Simulation summary

When the (100) surface of Zr4N3 (space group I4/mmm) (4.5 Å film) is calculated with PBEsol, the DOS within ~0.2 eV of E_F is 0.439 states/eV per atom.
When In substituting for Zn in Y2Ni3ZnGe4 (space group P-4m2) (1 in 4) is calculated with HSE06, the DOS within ~0.4 eV of E_F is 0.292 states/eV per atom.
When intermetallic Ru5Al6 (space group C2/m) is calculated with BEEF-vdW, the DOS within ~0.4 eV of E_F is 0.767 states/eV per atom.
When intermetallic MgZnGa (11-20) (space group P-6m2) (film thickness 8.7 Å) is calculated with r2SCAN, the work function is 4.30 eV.